Relaxed structures from a DFT study of Ge on As's site at the As core of the 90° Shockley partial in BAs (F-43m)

They can include metastable forms and reference structures, such as a clean host or a free molecule. Learned potentials proposed many of the starting structures, and made any amorphous part.

The defect in the dipole's cell (As287B288Ge, charge +1), relaxed in r2SCAN:
576
Lattice="16.5858 -16.6472 0.0114 18.557 16.6472 -0.0169 0 0 13.5337" pbc="T T T"
As 17.324 -14.204 0.024
B 19.24 -13.497 0.024
As 13.281 -11.442 0.018
As 19.149 -11.423 0.017
B 15.234 -10.739 0.019
B 21.068 -10.706 0.011
As 9.281 -8.678 0.018
As 15.2 -8.654 0.014
As 21.037 -8.651 0.008
B 17.158 -7.966 0.013
As 17.179 -5.887 0.012
As 22.985 -5.92 0.002
B 24.925 -5.264 0.018
B 7.26 -5.17 0.01
B 13.262 -5.175 0.008
B 19.142 -5.203 0.008
As 24.973 -3.215 0.028
As 30.636 -3.215 0
As 7.192 -3.076 0.003
As 13.343 -3.085 0.009
As 19.227 -3.126 0.009
B 3.218 -2.429 0.025
B 15.356 -2.415 0.009
B 21.198 -2.45 0
As 15.576 -0.338 0.022
B 0.987 0.354 0.033
B 17.56 0.351 0.004
As 17.797 2.425 0.008
As 29.989 2.368 0.018
As 6.489 2.488 0.007
As 12.068 2.552 0.022
B 25.828 3.014 0.033
B 19.785 3.117 0.006
B 31.931 3.124 0.011
B 14.004 3.176 0.008
As 25.849 5.133 0.017
As 14.081 5.229 0.008
As 19.893 5.195 0.006
B 27.839 5.845 0.006
B 16.024 5.903 0.005
B 21.875 5.875 0.009
As 10.251 7.978 -0.008
As 16.055 7.966 0.006
As 21.909 7.963 0.007
B 12.193 8.637 0.013
B 17.997 8.66 0.003
B 23.877 8.656 0.011
As 12.181 10.679 0.03
As 17.977 10.734 0.002
As 23.861 10.754 0.004
B 14.105 11.378 -0.004
B 19.917 11.433 0.002
As 19.837 13.511 0.002
B 15.941 14.181 -0.006
B 26.901 -2.587 0.101
As 2.987 -0.336 0.065
B 6.743 0.393 0.078
B 11.608 0.568 0.293
Ge 27.181 -0.579 0.401
B 9.951 0.562 0.991
As 29.442 -0.543 1.55
As 9.325 2.54 1.528
As 10.306 -3.004 1.59
B 7.364 5.964 1.644
As 14.402 -14.215 1.711
B 16.332 -13.502 1.715
As 16.232 -11.427 1.709
As 22.037 -11.397 1.693
B 12.252 -10.783 1.708
B 18.17 -10.732 1.707
As 12.234 -8.67 1.7
As 18.134 -8.657 1.703
As 23.93 -8.65 1.678
B 8.291 -7.963 1.71
B 14.209 -7.969 1.706
B 20.076 -7.963 1.701
B 25.875 -8.004 1.695
As 25.874 -5.974 1.703
As 14.229 -5.872 1.706
As 20.095 -5.897 1.7
As 8.292 -5.837 1.698
B 16.211 -5.194 1.705
B 22.044 -5.22 1.695
B 10.281 -5.125 1.651
As 22.116 -3.151 1.696
As 4.244 -3.102 1.718
As 16.296 -3.111 1.708
B 29.7 -2.572 1.702
B 24.066 -2.491 1.709
B 6.203 -2.366 1.729
B 12.386 -2.354 1.683
B 18.285 -2.427 1.7
As 18.484 -0.351 1.691
As 24.244 -0.403 1.687
B 20.484 0.34 1.667
B 33.23 0.345 1.685
B 14.696 0.364 1.726
As 14.904 2.442 1.702
As 20.747 2.411 1.69
As 3.638 2.455 1.709
B 28.861 2.977 1.706
B 16.865 3.125 1.701
B 22.783 3.074 1.692
B 5.519 3.193 1.688
B 11.18 3.3 1.683
As 28.825 5.117 1.697
As 16.969 5.199 1.697
As 22.861 5.167 1.697
As 11.205 5.307 1.692
B 24.861 5.835 1.717
B 13.144 5.932 1.697
B 18.931 5.89 1.697
As 13.159 7.972 1.704
As 18.969 7.969 1.696
As 24.878 7.956 1.703
B 15.092 8.656 1.697
B 20.927 8.662 1.697
As 15.072 10.714 1.696
As 20.912 10.748 1.696
B 16.996 11.42 1.693
B 22.867 11.457 1.697
As 16.917 13.491 1.688
B 18.831 14.2 1.692
As 18.615 16.293 1.697
B 27.805 -5.319 1.755
As 27.796 -3.287 1.784
As 12.731 -0.28 1.767
B 3.964 0.375 1.769
As 26.73 2.313 1.78
As 6.03 -0.267 1.866
B 26.19 0.29 1.945
As 9.849 -0.234 3.025
B 8.352 3.273 3.25
B 9.402 -2.3 3.291
B 23.297 0.301 3.347
B 30.251 0.297 3.301
As 8.329 5.298 3.315
As 17.328 -14.203 3.406
B 19.242 -13.492 3.408
As 13.278 -11.448 3.397
As 19.148 -11.424 3.399
B 15.232 -10.743 3.399
B 21.07 -10.722 3.392
As 9.279 -8.681 3.399
As 15.2 -8.659 3.396
As 21.036 -8.663 3.39
B 11.248 -7.953 3.387
B 17.158 -7.969 3.394
B 22.969 -7.982 3.376
As 17.179 -5.891 3.393
As 22.972 -5.941 3.385
As 11.258 -5.832 3.369
B 24.914 -5.316 3.389
B 13.251 -5.16 3.398
B 19.14 -5.203 3.391
B 7.31 -5.111 3.398
As 24.93 -3.295 3.394
As 30.639 -3.207 3.403
As 13.311 -3.062 3.406
As 19.224 -3.129 3.389
As 7.299 -2.972 3.393
B 3.201 -2.433 3.402
B 15.34 -2.408 3.404
B 21.186 -2.447 3.385
As 21.35 -0.37 3.372
As 32.278 -0.377 3.352
As 2.971 -0.339 3.415
As 15.557 -0.332 3.439
B 0.995 0.357 3.393
B 11.79 0.394 3.443
B 17.565 0.352 3.408
As 17.802 2.426 3.392
As 23.717 2.363 3.414
As 29.964 2.376 3.374
As 12.031 2.483 3.372
As 6.467 2.555 3.394
B 13.979 3.14 3.39
B 19.793 3.115 3.385
B 31.922 3.116 3.378
As 25.842 5.133 3.437
As 14.068 5.209 3.388
As 19.898 5.196 3.386
B 27.838 5.839 3.396
B 16.016 5.889 3.388
B 21.882 5.878 3.387
B 10.252 5.965 3.376
As 10.251 7.993 3.386
As 16.05 7.957 3.387
As 21.917 7.972 3.386
B 12.197 8.635 3.401
B 17.993 8.654 3.387
B 23.892 8.674 3.391
As 12.188 10.67 3.418
As 17.974 10.729 3.385
As 23.888 10.786 3.385
B 14.105 11.383 3.397
B 19.912 11.428 3.385
As 19.829 13.505 3.382
B 15.939 14.182 3.379
B 26.826 -2.592 3.499
B 25.814 3.018 3.476
B 6.921 0.56 3.69
As 26.511 -0.585 3.799
B 8.567 0.553 4.399
As 24.228 -0.563 4.93
As 9.192 2.521 4.928
As 10.293 -3.004 5.04
As 29.482 -0.411 5.045
B 33.229 0.344 5.047
B 7.371 5.954 5.031
As 14.39 -14.218 5.09
B 16.325 -13.507 5.096
As 16.228 -11.431 5.092
As 22.035 -11.388 5.091
B 12.278 -10.75 5.089
B 18.166 -10.736 5.091
As 12.25 -8.653 5.08
As 18.13 -8.663 5.087
As 23.935 -8.651 5.065
B 8.289 -7.967 5.092
B 14.218 -7.96 5.086
B 20.071 -7.973 5.082
B 25.874 -7.989 5.086
As 25.873 -5.956 5.093
As 14.237 -5.87 5.083
As 20.085 -5.91 5.082
As 8.291 -5.844 5.086
B 27.81 -5.306 5.121
B 16.216 -5.194 5.085
B 22.029 -5.243 5.076
B 10.274 -5.126 5.066
As 22.082 -3.192 5.077
As 4.224 -3.119 5.086
As 16.305 -3.114 5.086
B 24.021 -2.578 5.072
B 29.662 -2.508 5.084
B 6.163 -2.368 5.083
B 18.292 -2.426 5.083
B 12.338 -2.349 5.119
As 18.494 -0.35 5.091
B 20.471 0.346 5.072
B 3.846 0.372 5.122
B 14.578 0.37 5.144
As 14.889 2.441 5.09
As 20.733 2.418 5.083
As 3.634 2.462 5.09
B 16.861 3.12 5.082
B 22.75 3.097 5.083
B 28.954 3.083 5.094
B 5.523 3.213 5.091
B 11.131 3.175 5.059
As 11.178 5.236 5.062
As 16.967 5.197 5.081
As 22.85 5.182 5.085
As 28.876 5.173 5.083
B 13.124 5.897 5.08
B 18.931 5.886 5.079
B 24.846 5.861 5.102
As 13.149 7.95 5.087
As 18.968 7.965 5.078
As 24.872 7.968 5.088
B 15.088 8.636 5.08
B 20.926 8.656 5.079
As 15.075 10.694 5.077
As 20.908 10.741 5.076
B 16.996 11.416 5.076
B 22.86 11.444 5.076
As 16.923 13.491 5.07
B 18.84 14.2 5.074
As 18.633 16.295 5.064
As 27.796 -3.272 5.153
As 5.798 -0.285 5.172
As 12.5 -0.258 5.24
As 26.985 2.348 5.162
B 27.529 0.302 5.32
As 8.673 -0.265 6.404
B 9.142 -2.33 6.666
As 21.429 -0.377 6.729
As 32.357 -0.375 6.747
B 23.477 0.302 6.699
B 30.413 0.3 6.712
As 23.753 2.371 6.745
B 8.348 3.253 6.66
As 8.321 5.283 6.717
As 17.326 -14.203 6.791
B 19.241 -13.496 6.791
As 13.282 -11.441 6.784
As 19.15 -11.422 6.784
B 15.235 -10.738 6.785
B 21.069 -10.704 6.778
As 9.281 -8.678 6.784
As 15.2 -8.654 6.781
As 21.039 -8.649 6.775
B 11.254 -7.963 6.769
B 17.158 -7.966 6.78
B 22.977 -7.965 6.76
As 11.271 -5.853 6.751
As 17.178 -5.887 6.779
As 22.987 -5.915 6.769
B 24.933 -5.26 6.785
B 7.26 -5.17 6.777
B 13.262 -5.175 6.775
B 19.141 -5.203 6.775
As 24.966 -3.208 6.794
As 30.641 -3.223 6.761
As 7.192 -3.076 6.77
As 13.343 -3.085 6.776
As 19.225 -3.126 6.776
B 3.218 -2.429 6.792
B 15.355 -2.415 6.776
B 21.196 -2.449 6.767
As 2.99 -0.336 6.833
As 15.575 -0.338 6.789
B 0.991 0.355 6.8
B 6.743 0.393 6.845
B 17.558 0.351 6.772
As 17.796 2.425 6.775
As 29.994 2.373 6.782
As 6.49 2.488 6.773
As 12.068 2.552 6.788
B 25.825 3.013 6.801
B 19.784 3.117 6.773
B 31.936 3.126 6.777
B 14.004 3.175 6.775
As 25.848 5.134 6.783
As 14.081 5.228 6.775
As 19.893 5.195 6.773
B 27.839 5.845 6.772
B 10.251 5.944 6.751
B 16.024 5.902 6.772
B 21.875 5.876 6.776
As 10.251 7.977 6.759
As 16.056 7.965 6.773
As 21.908 7.964 6.774
B 12.193 8.635 6.78
B 17.998 8.659 6.77
B 23.877 8.657 6.779
As 12.182 10.677 6.796
As 17.978 10.733 6.769
As 23.861 10.755 6.771
B 14.106 11.373 6.762
B 19.917 11.432 6.769
As 19.838 13.511 6.769
B 15.943 14.178 6.76
B 26.909 -2.584 6.873
B 11.608 0.567 7.06
As 27.215 -0.586 7.176
B 9.951 0.562 7.758
As 29.492 -0.556 8.312
As 9.325 2.54 8.294
As 23.931 -8.649 8.445
B 10.281 -5.125 8.418
As 10.306 -3.004 8.357
B 12.386 -2.354 8.45
As 24.238 -0.408 8.446
B 20.483 0.34 8.434
B 7.364 5.965 8.411
As 14.405 -14.214 8.478
B 16.333 -13.501 8.481
As 16.233 -11.427 8.476
As 22.038 -11.397 8.46
B 12.254 -10.783 8.475
B 18.17 -10.731 8.474
As 12.235 -8.669 8.467
As 18.135 -8.657 8.47
B 8.291 -7.963 8.477
B 14.209 -7.969 8.473
B 20.077 -7.963 8.467
B 25.875 -8.005 8.461
As 25.874 -5.974 8.47
As 14.229 -5.872 8.473
As 20.095 -5.896 8.466
As 8.292 -5.837 8.464
B 27.806 -5.321 8.519
B 16.211 -5.194 8.472
B 22.044 -5.219 8.463
As 22.113 -3.151 8.463
As 4.245 -3.102 8.486
As 16.296 -3.111 8.475
B 29.703 -2.583 8.463
B 24.065 -2.493 8.48
B 6.203 -2.366 8.496
B 18.284 -2.427 8.467
As 18.483 -0.351 8.458
As 12.731 -0.28 8.534
B 33.233 0.346 8.451
B 3.966 0.376 8.536
B 14.695 0.364 8.493
As 26.737 2.313 8.542
As 14.904 2.442 8.469
As 20.746 2.411 8.457
As 3.638 2.455 8.476
B 28.871 2.979 8.472
B 16.865 3.125 8.468
B 22.782 3.075 8.459
B 5.519 3.194 8.455
B 11.18 3.3 8.45
As 28.826 5.119 8.463
As 16.969 5.199 8.465
As 22.86 5.168 8.464
As 11.205 5.307 8.458
B 24.86 5.836 8.483
B 13.145 5.931 8.463
B 18.93 5.89 8.464
As 13.16 7.97 8.47
As 18.969 7.969 8.463
As 24.878 7.957 8.469
B 15.093 8.655 8.464
B 20.927 8.662 8.464
As 15.073 10.713 8.464
As 20.912 10.748 8.463
B 16.996 11.418 8.46
B 22.867 11.457 8.464
As 16.918 13.488 8.455
B 18.832 14.2 8.458
As 18.618 16.293 8.463
As 27.798 -3.291 8.566
As 6.031 -0.267 8.633
B 26.192 0.277 8.706
As 9.848 -0.234 9.792
B 8.352 3.273 10.017
B 22.969 -7.982 10.143
As 11.258 -5.832 10.136
B 9.402 -2.3 10.058
As 21.353 -0.369 10.137
As 32.281 -0.381 10.11
B 23.306 0.301 10.112
B 30.245 0.306 10.087
As 29.964 2.382 10.146
As 12.03 2.483 10.139
B 31.924 3.117 10.145
As 8.329 5.298 10.082
B 10.252 5.965 10.142
As 19.829 13.505 10.149
B 15.939 14.18 10.144
As 17.328 -14.203 10.173
B 19.242 -13.492 10.175
As 13.278 -11.447 10.165
As 19.148 -11.424 10.166
B 15.233 -10.743 10.165
B 21.07 -10.721 10.159
As 9.279 -8.681 10.166
As 15.2 -8.658 10.163
As 21.036 -8.663 10.157
B 11.249 -7.953 10.154
B 17.158 -7.969 10.161
As 17.18 -5.89 10.16
As 22.973 -5.941 10.152
B 24.915 -5.317 10.156
B 13.252 -5.16 10.165
B 19.14 -5.203 10.158
B 7.31 -5.111 10.166
As 24.931 -3.296 10.164
As 30.637 -3.205 10.178
As 13.311 -3.062 10.173
As 19.224 -3.129 10.156
As 7.299 -2.973 10.16
B 3.201 -2.433 10.169
B 15.34 -2.408 10.171
B 21.187 -2.447 10.153
As 2.972 -0.339 10.182
As 15.557 -0.332 10.207
B 0.997 0.357 10.159
B 11.789 0.394 10.21
B 17.565 0.352 10.176
As 17.802 2.426 10.159
As 23.718 2.363 10.18
As 6.467 2.555 10.161
B 25.818 3.014 10.244
B 13.979 3.14 10.158
B 19.793 3.115 10.153
As 25.842 5.131 10.198
As 14.068 5.209 10.155
As 19.898 5.196 10.154
B 27.838 5.839 10.163
B 16.016 5.89 10.155
B 21.882 5.878 10.154
As 10.251 7.992 10.153
As 16.05 7.957 10.154
As 21.917 7.972 10.153
B 12.197 8.634 10.165
B 17.993 8.654 10.154
B 23.892 8.674 10.158
As 12.189 10.668 10.185
As 17.974 10.729 10.152
As 23.888 10.786 10.152
B 14.103 11.383 10.162
B 19.912 11.427 10.152
B 26.829 -2.594 10.275
B 6.921 0.56 10.457
As 26.523 -0.584 10.58
B 8.567 0.553 11.166
As 24.233 -0.568 11.695
As 9.193 2.521 11.695
As 12.25 -8.652 11.847
As 23.934 -8.652 11.832
B 20.071 -7.973 11.849
As 20.085 -5.91 11.849
B 22.029 -5.244 11.844
B 10.274 -5.126 11.833
As 22.084 -3.192 11.844
As 10.293 -3.003 11.806
B 24.023 -2.583 11.843
B 6.163 -2.368 11.85
B 18.293 -2.426 11.85
As 29.468 -0.403 11.822
B 20.476 0.346 11.839
B 33.225 0.345 11.816
As 20.735 2.418 11.849
B 16.861 3.12 11.849
B 11.131 3.175 11.826
As 11.178 5.237 11.829
As 16.967 5.198 11.848
B 13.124 5.898 11.847
B 18.931 5.886 11.846
B 7.37 5.953 11.798
As 18.968 7.965 11.845
B 15.088 8.638 11.846
B 20.926 8.656 11.846
As 15.073 10.696 11.846
As 20.908 10.741 11.843
B 16.995 11.417 11.843
B 22.86 11.444 11.843
As 16.921 13.492 11.84
B 18.838 14.2 11.84
As 18.631 16.295 11.827
As 14.388 -14.218 11.858
B 16.324 -13.508 11.863
As 16.227 -11.431 11.86
As 22.035 -11.389 11.858
B 12.278 -10.749 11.857
B 18.166 -10.736 11.858
As 18.13 -8.663 11.854
B 8.289 -7.967 11.859
B 14.218 -7.96 11.853
B 25.873 -7.989 11.853
As 25.873 -5.956 11.862
As 14.237 -5.87 11.85
As 8.291 -5.844 11.853
B 27.811 -5.309 11.884
B 16.217 -5.194 11.852
As 27.793 -3.278 11.932
As 4.224 -3.119 11.853
As 16.306 -3.114 11.853
B 29.655 -2.503 11.855
B 12.338 -2.349 11.886
As 5.797 -0.285 11.939
As 18.497 -0.35 11.858
B 3.845 0.372 11.889
B 14.578 0.37 11.911
As 26.985 2.348 11.923
As 14.889 2.441 11.857
As 3.633 2.462 11.857
B 22.752 3.096 11.851
B 28.951 3.087 11.864
B 5.523 3.213 11.858
As 22.851 5.181 11.851
As 28.877 5.174 11.851
B 24.848 5.858 11.868
As 13.149 7.951 11.854
As 24.873 7.966 11.854
As 12.5 -0.258 12.007
B 27.528 0.317 12.089
As 8.673 -0.264 13.172
B 9.142 -2.33 13.433
B 8.348 3.253 13.427
B 11.254 -7.963 13.536
B 22.974 -7.968 13.527
As 11.271 -5.852 13.518
As 21.435 -0.378 13.496
As 32.35 -0.372 13.514
B 23.486 0.302 13.469
B 30.413 0.294 13.491
As 23.757 2.371 13.512
As 8.321 5.283 13.484
B 10.251 5.944 13.518
